Computed values

At the HSE06 on r2SCAN geometries level, bulk ZnO (P63mc) in which tantalum occupies 6.25% of the zinc positions (impurity density 2.6×10²¹ cm⁻³) (neutral dopants repeated periodically, r2SCAN lattice constants of the undoped host, site symmetry 1, SOC neglected) (remark: not checked against measurements; the host is distorted throughout the cell; another form is close in energy, and other methods may prefer it; its carriers are neither clearly free nor bound) shows an avg. energy of the Ta d level in the CB (vs. VBM) of 5.60 eV, a conduction-band Ta d-level bottom (VBM set to zero) of 4.64 eV, an upper edge of the Ta d level in the conduction band relative to the VBM of 6.62 eV, an occupancy of the Ta d level in the conduction band of 0.0 % and a Ta contribution to the Ta d-derived level in the conduction band of 50 %.